Calculated properties

Co3Fe3Pt2 in Pmmm, under uniaxial strain of +1.5% in the [100] direction by MACE-MPA-0 (machine-learned potential) => energy relative to the unstrained cell 1.007 meV/atom, uniaxial stress, positive in tension 1.728 GPa
GeCSi6 in Pm, -4.5% biaxial strain in the (001) plane by SevenNet-l3i5 (machine-learned potential) => energy relative to the unstrained cell 28.38 meV/atom, mean in-plane stress, positive in tension -5.394 GPa
CHfN5Ti5 in Cm, under uniaxial strain of -1% in the [100] direction by GFN1-xTB (tight binding) => energy relative to the unstrained cell 0.808 meV/atom, uniaxial stress, positive in tension -3.049 GPa
ordered Zr0.5Ti0.5O2 in I-4m2, (001) biaxial strain, ε = -1% by DFT-PBE => energy relative to the unstrained cell 1.955 meV/atom, mean in-plane stress, positive in tension -2.346 GPa
MoRu in P-6m2, under uniaxial strain of +2% in the [11-20] direction by MACE-MPA-0 (machine-learned potential) => energy relative to the unstrained cell 4.022 meV/atom, uniaxial stress, positive in tension 4.213 GPa
Cl8Ge3 in P21/c, uniaxially strained by +1.6% along [010], zero transverse strain by rev-vdW-DF2 => energy relative to the unstrained cell 0.677 meV/atom, uniaxial stress, positive in tension 0.549 GPa
Ta3Nb3Si4 in Amm2, +1.6% biaxial strain in the (001) plane by PET-OMat-S (machine-learned potential) => energy relative to the unstrained cell 8.236 meV/atom, mean in-plane stress, positive in tension 5.069 GPa
Ga3AsSb2 in Imm2, -2.4% uniaxial strain along [100], other dimensions held by DFT-PBE => energy relative to the unstrained cell 5.062 meV/atom, uniaxial stress, positive in tension -2.488 GPa